The reaction SiH3* + H* → SiH2* + H2(g) (elimination from an adsorbed fragment; the group's H leaves with the other site's H) at two bonded surface atoms (Ga-H and N-SiH3) on otherwise uncovered (10-10) surface of GaN (surface cell area 1.32 nm²) was studied in RPBE//r2SCAN+rVV10 (remark: not checked against measurements), where its energy change of reaction, final state = separated products equals 1.91 eV, its ΔE_r to the adsorbed product state, prior to desorption equals 1.90 eV and its desorption energy of the gas-phase product equals 0.01 eV.
perovskite BaTiO3 ((001) film clamped to the lattice of SrVO3, space group P4mm, pseudocubic axes a ≤ b, single domain at 0 K and fixed strain) was studied in DFT (PBEsol) (remark: the same calculation in r2SCAN+rVV10 missed its lab check; the cell is polar, so this may be a frozen ferroelectric's response; r2SCAN+rVV10 missed a lab check of how strain shifts anatase's soft mode), where its induced out-of-plane polarisation at a field of 1 MV/cm, in the softer sense equals 1.50 μC/cm2 and its electrostatic energy density stored at 1 MV/cm in the dielectrically softer direction along the film normal equals 0.77 J/cm³.
the Ne–Zr pair (neutral atoms, isolated) (lowest-energy state found, zero impact parameter, as a function of c.m. collision energy) was studied in scalar-relativistic MP2 (remark: not checked against measurements), where its classical turning point at 1 eV equals 2.087 Å, its classical turning point at 3 eV equals 1.762 Å, its classical turning point at 10 eV equals 1.466 Å, its classical turning point at 30 eV equals 1.198 Å, its classical turning point at 300 eV equals 0.681 Å and its classical turning point at 1000 eV equals 0.4675 Å.
Within PBE0-D3(BJ), the gas-phase reaction Ga(NMe2)3 → GaH(NMe2)2 + MeN=CH2 is found to have a transition-state imaginary wavenumber (magnitude) of 687 cm⁻¹, a r‡(C···H), breaking of 1.686 Å, a r‡(Ga···N), breaking of 2.065 Å and a r‡(Ga···H), forming of 1.725 Å.
the reaction NH3* → NH2* + H* on Ru(0001) precovered with 1.3 chd per nm² (1.59 nm² cell, chd: 1,3-cyclohexadiene) was studied in RPBE//rev-vdW-DF2 (remark: the search may have missed a lower arrangement of the layer; the clean surface's cell may differ in width), where its E_TS(covered) − E_TS(clean), both relative to the gas phase equals 0.14 eV.
Within LAK ΔSCF on r2SCAN geometries, an O atom (neighbours Ga at 1.88 Å (which has 4 O), Zn at 2.03 Å (4 O), Zn at 2.04 Å (4 O), Zn at 2.08 Å (3 O); 2.91 Å from the defect) at interstitial H (charge -1; as H on metal; nearest metals Zn at 1.7 Å, Zn at 1.7 Å, Zn at 2.9 Å, Ga at 3.0 Å and Zn at 3.3 Å) in amorphous phase of In-Ga-Zn-O with 1:3:6 cation stoichiometry (remark: not checked against measurements; a learned potential made the glass; usually not the lowest form at this charge; includes a lasting rearrangement of the glass; without the cell's charged background, about 0.2 eV higher per unit of positive charge) is found to have an O 1s core-level binding energy shift relative to the O average in the defect-free film of 0.75 eV.
Within rev-vdW-DF2, C on S's site in free-standing monolayer WSSe (Janus 2H) (remark: not checked against measurements) is found to have a formation energy when neutral (from graphite and α-S) of 3.61 eV.
Within transition-state theory with Eckart tunneling on PBE0-D3(BJ)//ωB97X-D3(BJ), the gas-phase reaction MoO2Br2 + cyclo[NHSiH2NHSiH2] → MoO(cyclo[NSiH2NHSiH2])(OH)Br2 (second reactant: a molecular model of a silazane ring of two Si; surface modeled: silicon nitride) (remark: not checked against measurements; a structure keeps a stray imaginary mode) is found to have a log10 of the bimolecular rate constant in cm³/(molecule·s) at 100 °C (high-pressure limit) of -26.8, a log10 of the bimolecular rate constant in cm³/(molecule·s) at 200 °C (high-pressure limit) of -24.5, a log10 of the bimolecular rate constant in cm³/(molecule·s) at 300 °C (high-pressure limit) of -22.9 and a log10 of the bimolecular rate constant in cm³/(molecule·s) at 400 °C (high-pressure limit) of -21.8.
an O vacancy with added H near the interface of amorphous Al2O3 on amorphous InGa3Zn2O8 (4.9 Å into the amorphous InGa3Zn2O8 from interface 1) was studied in hybrid DFT (HSE06) (remark: one site in one model; the glass itself may hold the carrier; the passivant doesn't stay bonded at the defect; includes a wider rearrangement of the stack; its depth differs with its charge; this method missed its lab check), where its ε(+3/+1) − E_VBM, a-InGa3Zn2O8 equals 2.78 eV.
Within hybrid DFT (HSE06), V_O with added F near the a-HfO2/a-In3GaZn2O8 interface (a-HfO2 side of interface 2, d = 0.0 Å) (remark: one site in one model; shallow levels aren't counted) is found to have a stable defect charge from VBM to CBM of amorphous In3GaZn2O8 of 1 e.
Within DFT (r2SCAN), a Na substitutional on Si (Na_Si) in tetragonal ordered Ge0.25Si0.75 in No. 115 (ordered alloy, Wyckoff 2g, site coordination 2 Si + 2 Ge, d_avg = 2.38 Å) (remark: this charge state isn't settled; may be far off, from a poor partition) is found to have a Bader charge of the Na atom in charge state 0 of 0.78 e.
CaGaGe in P63/mmc (r2SCAN structure) was studied in r2SCAN + Boltzmann transport with a constant relaxation time (remark: this method missed its lab check on Hall coefficients for a constant mean free path; the mean Hall coefficient's sign depends on the scattering that is assumed; so anisotropic that a polycrystal's value can lie far from the mean), where its weak-field ordinary Hall coefficient at 295 K with the magnetic field along the a axis equals 0.684 ×10⁻¹⁰ m³/C, its low-field ordinary R_H (295 K, H ∥ c) equals 19.5 ×10⁻¹⁰ m³/C and its ordinary R_H at 295 K (low-field limit, directional average, negative if electron-like) equals 6.95 ×10⁻¹⁰ m³/C.
The etch step (*Cl)2(*O)(*OH)TiCl2 → the surface without it + TiCl4(g) (TiCl4 leaving; once the site has reacted with 4 HCl) on adsorbate-free anatase TiO2(101) (surface unit cell of 1.16 nm²) was studied in r2SCAN+rVV10 (remark: the saddle covers only part of the step; the saddle may be that of another motion), where its ΔZPE‡ equals 0.01 eV.
the reaction of H2O with SiF2(OH)2 in water to give HF and SiF(OH)3 (non-ionized species at 1 mol·L⁻¹ in pure water, solvent not modeled explicitly) was studied in ωB97M-V/SMD//B3LYP-D4 (remark: checked against only a few measurements; the continuum hydrates HF too weakly), where its free energy of reaction ΔG_r (T = 25 °C) equals 28.8 kJ/mol and its electronic energy difference ΔE_el (products minus reactants) equals 37.9 kJ/mol.
Within transition-state theory on ωB97M-V//PBE0-D3(BJ), the gas-phase reaction GeEt4 + H2O → GeEt3(OH) + C2H6 (remark: not checked against measurements; the barrier from the reactants' complex may be much higher) is found to have a log10 of the effective first-order rate constant in s⁻¹ for 100 Pa of coreactant at 200 °C of -20.7, a log10 of the effective first-order rate constant in s⁻¹ for 100 Pa of coreactant at 300 °C of -16.5 and a log10 of the effective first-order rate constant in s⁻¹ for 100 Pa of coreactant at 400 °C of -13.6.
An inhibitor layer of butylamine (bound by BuNH2 + OH* → C4H10N* + H2O) on amorphous Al2O3 surface bearing 7.2 OH groups per nm² (1.11 nm² surface unit cell) was studied in r2SCAN+rVV10 (remark: this method missed its lab check on layers' densities and losses; one patch of a glass that a learned potential made; some protons have moved; the full layer is unfavourable at 200 °C and 100 Pa; the slab has a lower form), where its coverage-dependent reaction energy per added molecule (2.7 to 3.6 molecules per nm²) equals 0.32 eV and its coverage-dependent reaction energy per added molecule (3.6 to 4.5 molecules per nm²) equals 0.60 eV.
ion-pair production in the gas phase (e + CH3CF=CH2 → CH3CCH2⁺ + F⁻ + e) (parent molecule: 2-fluoropropene) was studied in r2SCAN-D4//ωB97X-D3(BJ) (remark: not checked against measurements), where its 0 K thermochemical threshold energy equals 9.43 eV.
Within rev-vdW-DF2//r2SCAN+rVV10, the reaction 1/2 Br2(g) → Br(surface) on initially clean Cu(111) after adsorption of 1.5 Br atoms per nm² (surface unit cell of 0.66 nm²) (remark: r2SCAN+rVV10 missed its lab check) is found to have a mean differential reaction energy over the range from zero to this coverage of -1.79 eV.
Within DFT (r2SCAN), an O atom (bonded to 2 In, 1 Ga and 1 Zn; 3.52 Å from the defect) at an O vacancy holding one H (charge +1; as H on metal; the missing O was bonded to 2 In and 2 Zn; nearest metals In at 2.1 Å, In at 2.3 Å, Zn at 2.5 Å, Zn at 3.1 Å and In at 3.7 Å) in amorphous phase of In-Ga-Zn-O with 2:1:2 cation stoichiometry (remark: not checked against measurements; a learned potential made the glass; without the cell's charged background, about 0.2 eV higher per unit of positive charge; with the core hole its sign may differ) is found to have an O 1s XPS binding energy shift (initial-state approximation) referenced to the mean of all O sites in the defect-free film of 0.65 eV and a defect-induced initial-state shift in the O 1s binding energy of the same atom of 0.29 eV.
The band of the symmetric C-H stretch of CH3 bonded to Si (one mode per cell) at the reacting site after the step SiH3CH3(g) → SiH2CH3* + H* (at the two atoms of one dimer (bare Si and bare Ge)) on clean Si(001)-(2×1) surface (2.4 nm² supercell) was studied in r2SCAN+rVV10 (remark: the product may have lower forms), where its ω_harm equals 3010 cm⁻¹, its Morse estimate of the anharmonic vibrational wave number equals 2883 cm⁻¹ and its harmonic frequency with H replaced by D equals 2161 cm⁻¹.
single Li adatom on a free-standing pristine 1T-HfSe2 monolayer (at the transition state for crossing the sheet) was studied in r2SCAN+rVV10, where its perpendicular distance from the mid-plane of the sheet equals 0.02 Å, its q_Bader(Li) equals 0.83 e, its shortest lithium–selenium distance equals 2.27 Å, its shortest lithium–hafnium distance equals 2.44 Å and its sheet deformation energy equals 2.09 eV.
A Be–vacancy defect pair (Be_Al–V_Al) in w-AlN (total magnetic moment 2 μB for q = +2 and 1 μB for q = +1) was studied in hybrid DFT (HSE06) (remark: the same atoms are lower as another defect; such barriers missed their lab check, and real ones can be far lower), where its nonradiative hole capture barrier in the Marcus approximation, charge state +1 before capture equals 0.00 eV.
Within DFT (PBEsol), the Cu solute atom at the (110) surface of cubic W in No. 229 (Cu adatom at the step of unreconstructed vicinal (5 4 -1), 11.6 Å wide terraces, one Cu every 8.2 Å along the [1-11] step direction) is found to have a vertical distance above the unrelaxed step edge of -0.30 Å, a lateral position relative to the bulk-terminated step edge (lower-terrace side positive) of 2.40 Å and a closest Cu-W contact of 2.46 Å.
A free-standing (110) slab, 0.42 nm thick, of cubic RuAl in No. 221 (2 monolayers, 300 K, transport along [1-10]) was studied in PBEsol + non-self-consistent spin-orbit coupling on rescaled r2SCAN geometries (remark: not checked against measurements), where its ballistic electrical conductance per unit transverse length equals 5.90 G₀/nm, its ballistic Landauer conductance per cross-sectional area G/A equals 1.09 ×10¹⁵ S/m², its conductance per unit cross section relative to bulk in the ballistic limit equals 0.812 and its fraction of bulk conductivity at the same constant scattering time equals 0.663.
a rutile TiO2 supercell (8 formula units) with 1 Al and 1 Ta substituting for Ti atoms (most stable configuration found, (110)-oriented film coherently strained on RuO2, Cm symmetry, ideal rutile axes with a ≤ b) was studied in r2SCAN+rVV10 (remark: not checked against measurements; for one orientation of the dopants; undoped rutile TiO2 comes out much too soft; includes local shifts around the defects), where its mean polar off-centring of titanium along the a axis equals 0.044 Å, its average polar shift of Ti in the b direction equals 0.044 Å and its polar displacement parallel to c averaged over titanium sites equals 0.068 Å.
Within ωB97M-V//ωB97X-D3(BJ), the gas-phase ion-pair formation e⁻ + RuOCl4 → RuCl4⁺ + O⁻ + e⁻ (remark: not checked against measurements; unsure, as CCSD(T) disagrees) is found to have a 0 K thermochemical threshold energy of 11.26 eV.
Within DFT (PBEsol), orthorhombic BaPd in No. 63 (DFT-r2SCAN optimised structure, a_0 < c_0 < b_0) is found to have an average carrier speed at the Fermi level of 4.98 ×10⁵ m/s.
Within ωB97M-V/SMD//B3LYP-D4, the intermediate in the aqueous cleavage of the Ge-H bond of Ge(GeH3)2F-H (a cluster model of germanium) by water (3 further explicit waters, in pure water, associative path; at this point: adduct) is found to have a Ge-H WBO (bond to leaving group) of 0.94, an IAO atomic charge at the Ge centre of 0.58 e, an IAO partial charge of the leaving hydrogen atom of -0.08 e and a Wiberg bond index (WBI) for the new Ge-O bond of 0.16.
a bilayer of α-In2Se3-type In2S3 (fourfold side down) in AbBcA CbBaC stacking (site letters run upward through the stack, cations lowercase and anions uppercase) was studied in rev-vdW-DF2 (remark: not checked against measurements; rough, as the gap is nearly or fully closed; a layer's own planes slip at some shifts, so it may keep its form only by symmetry; sensitive to the choice of valence shells), where its energy relative to AbBcA BaAcB stacking equals 0.25 meV per unit cell and its vertical distance between the nearest atomic planes of adjacent layers equals 2.907 Å.
An H atom (neighbours Zn at 1.72 Å (which has 4 O), Zn at 1.87 Å (4 O); nearest O at 2.23 and 2.31 Å) with the most spin in its sphere at interstitial H (charge 0; as H on metal; nearest metals Zn at 1.7 Å, Zn at 1.9 Å, Zn at 2.5 Å, Zn at 3.1 Å and Zn at 3.1 Å) in amorphous In-Zn oxide (In:Zn = 1:1) was studied in HSE06 on r2SCAN geometries (remark: a learned potential made the glass; the structure isn't a minimum in HSE06; this form is never the stable one in HSE06), where its A_iso(¹H) equals 901 MHz, its principal value of A(¹H) with the smallest magnitude equals 899 MHz, its ¹H hyperfine coupling tensor principal component (intermediate in magnitude) equals 901 MHz and its principal value of A(¹H) with the largest magnitude equals 903 MHz.
Within r2SCAN-D4/SMD//B3LYP-D4, the aqueous cleavage of the Si-H bond of Si(SiH3)(PH2)(OH)-H (a cluster model of silicon with phosphorus) by F⁻ (microsolvated by 3 extra waters, 1 mol/L etchant, associative route) (remark: this method missed its lab check; no saddle was found, so a constrained structure stands in for it) is found to have a relative free energy of TS2 at 25 °C (Si-H cleavage, separated reactants taken as zero) of 71.4 kJ/mol.
Si substituting for Co at the coincidence interface of Si-terminated CoSi2(111) with Ru(0001) (interfacial area of 0.86 nm² per antisite, 7:13 surface-cell matching, rotated 5.2°, strains of 2% and 2% applied to Ru) was studied in DFT (r2SCAN) (remark: not checked against measurements; an idealized interface, with no sites tried inside the Ru), where its segregation energy at the most stable site, relative to a substitutional site in bulk CoSi2 (negative = favorable segregation) equals -0.97 eV.